Computed values

1. splitting of adsorbed IrCl into iridium and chlorine adatoms on the (111) face of iridium already covered with 3.9 nitrogen atoms per square nanometer, 1.03 nm² of surface per periodic cell: harmonic transition-state theory on r2SCAN+rVV10//rev-vdW-DF2 (remark: the same calculation in rev-vdW-DF2 missed its lab check on clean surfaces' barriers) 200 °C forward rate constant, log10(k/s⁻¹) -2.1, 300 °C forward rate constant, log10(k/s⁻¹) 0.5, 400 °C forward rate constant, log10(k/s⁻¹) 2.3, log10(k_rev/s⁻¹) at 300 °C, per site at unit coverages 9.9
2. reaction CF* → C* + F* on Ru(0001) precovered with 3.9 CN per nm², 1.02 nm² of surface per periodic cell: harmonic transition-state theory on optB88-vdW//rev-vdW-DF2 (remark: the same calculation in rev-vdW-DF2 missed its lab check on clean surfaces' barriers) 200 °C forward rate constant, log10(k/s⁻¹) 0.9, 300 °C forward rate constant, log10(k/s⁻¹) 3.0, 400 °C forward rate constant, log10(k/s⁻¹) 4.5, log10(k_rev/s⁻¹) at 300 °C, per site at unit coverages 3.3
3. reaction Rh(C2H4)(Cp)* → Rh(C2H4)* + (Cp)* on Rh(111): harmonic transition-state theory on rev-vdW-DF2 (remark: this method missed its lab check on barriers; an adsorbate's ring lies on the surface, and has nearly left its metal; DFT didn't follow the whole path) 200 °C forward rate constant, log10(k/s⁻¹) 11.9, 300 °C forward rate constant, log10(k/s⁻¹) 12.1, 400 °C forward rate constant, log10(k/s⁻¹) 12.2
4. dissociation of adsorbed CoH(PF3)4 into adsorbed Co(PF3)4 and H on the Co/Si-terminated CoSi2(110) surface: harmonic transition-state theory on rev-vdW-DF2 (remark: this method missed its lab check on barriers) 200 °C forward rate constant, log10(k/s⁻¹) 8.0, 300 °C forward rate constant, log10(k/s⁻¹) 8.8, 400 °C forward rate constant, log10(k/s⁻¹) 9.5, log10(k_rev/s⁻¹) at 300 °C, per site at unit coverages 11.8, log10 of the reactive sticking coefficient at 300 °C -4.4